First-principles data

ZrWAg [P4/nmm] was studied in MS2 (remark: doubtful: it relaxed to a cell whose proportions differ from the given one's by over 8%), where its volume equals 18.3 Å³ per atom. Within PET-OMat-S (machine-learned potential), CoPt₃Si₈ [Pm3̄m] is found to have a bulk modulus of 155 GPa. Within DFT (PBEsol), Li₃N [Pm3̄m] (uniaxial [001] strain of +3%) is found to have an energy relative to the unstrained cell of 3.710 meV/atom and a uniaxial stress, positive in tension of 3.014 GPa. Within rVV10, HfSeTe [C2/m] is found to have a volume of 28.8 Å³ per atom. Ga₃AlN₃As [Pm] (biaxially strained by -1.2% in the (001) plane) was studied in SevenNet-0 (machine-learned potential) (remark: doubtful: it relaxed to a cell whose proportions differ from the given one's by over 8%), where its lowest optical phonon at the zone centre (negative if imaginary) equals 73.00 cm⁻¹. Si₅C₂Ge₃ [R3m] was studied in r2SCAN meta-GGA, where its density of states within about 0.2 eV of the Fermi level equals 0.110 states/eV per atom. Within PBEsol+SOC, TaNb₂Au₃ [P4/mmm] (remark: doubtful: it includes the strain energy of another functional's geometry) is found to have a formation energy of -0.15 eV per atom. Within r2SCAN meta-GGA, LiZnSO₄F [C2/c] is found to have a lowest optical phonon at the zone centre (negative if imaginary) of -104.1 cm⁻¹. Within optB88-vdW, Rb₂LuGaCl₆ [R3̄] (remark: doubtful: the cell is unstable against strain in DFT) is found to have an elastic constant C11 of 32.48 GPa, an elastic constant C12 of 25.30 GPa, an elastic constant C13 of 14.12 GPa, an elastic constant C33 of 20.25 GPa and an elastic constant C44 of -6.60 GPa. Within HSEsol, V₃Mo₃Ge₂ [R32] is found to have a volume of 13.6 Å³ per atom. YTi₂ [R3̄m] was studied in optPBE-vdW, where its formation energy equals 0.25 eV per atom. FeGe₂ [Fmmm] was studied in PET-OMat-S (machine-learned potential), where its volume equals 14.6 Å³ per atom. Al₂TaNbO₈ [Imm2] was studied in mBJ, where its electron effective mass equals 2.48 electron masses. HfSi₂C₃ [P3m1] was studied in MACE-MPA-0 (machine-learned potential), where its formation energy equals 0.00 eV per atom. Within N12, La₃FeSb [P4mm] is found to have a lowest optical phonon at the zone centre (negative if imaginary) of 53.45 cm⁻¹. GeZr₃C₃Sn [Pmm2] was studied in r²SCAN+rVV10, where its volume equals 18.7 Å³ per atom. BaBeSbH [P3m1] was studied in DFT (PBEsol), where its calculated band gap equals 1.37 eV. InCuSb₂ [P2/m] (using the InAuSb₂ cell parameters) was studied in optB88-vdW (remark: doubtful), where its mean Fermi velocity equals 7.121 10⁵ m/s. Within HSE06 hybrid DFT, Fr2CuCl5 [P4/mmm] (remark: without LO-TO splitting) is found to have a highest zone-center phonon of 305 cm⁻¹. Within DFT (PBEsol), SnGeSe₂ [Cm] is found to have a mean distance from the Se site to its 6 nearest neighbours of 2.884 Å. TiWCoCu [Pmmm] was studied in optB88-vdW, where its density of states within about 0.2 eV of the Fermi level equals 0.922 states/eV per atom and its mean Fermi velocity equals 3.664 10⁵ m/s. SnSi6C [Pm] (-0.75% biaxial strain in the (100) plane) was studied in HISS, where its volume equals 18.1 Å³ per atom. Cu2ZnPbS2Se2 [Fmm2] was studied in DFT (PBEsol), where its bulk modulus equals 67 GPa. Within DFT-LDA, Y₂CuAgSn [Amm2] is found to have a density of states within about 0.2 eV of the Fermi level of 0.715 states/eV per atom. Within LMBJ, CdZn7Se2Te6 [Pmm2] (+1.6% biaxial strain in the (010) plane) is found to have a calculated band gap of 1.99 eV. Within MACE-MPA-0 (machine-learned potential), ZrTiGe [P6̄2m] (remark: without LO-TO splitting) is found to have a highest zone-center phonon of 275 cm⁻¹. HfRuSb [F4̄3m] was studied in PET-MAD-S 1.6 (machine-learned potential), where its volume equals 20.8 Å³ per atom. B20 NiSi [P2₁3] (uniaxial [111] strain of +1.2%) was studied in TASK, where its density of states within about 0.2 eV of the Fermi level equals 0.289 states/eV per atom. LiCd₂InTe₂Se₂ [Fmm2] was studied in N12, where its volume equals 30.3 Å³ per atom. V₂Ir₃Al [P4/mmm] was studied in HSE06 hybrid DFT, where its calculated band gap equals 0.00 eV. Sc2Ag3 [I4/mmm] (at 7.5 GPa) was studied in r2SCAN meta-GGA, where its calculated band gap equals 0.00 eV. Within HSE06 hybrid DFT, YPd₂Cd [P6₃/mmc] (at 9 GPa) is found to have a lowest optical phonon at the zone centre (negative if imaginary) of 58.37 cm⁻¹.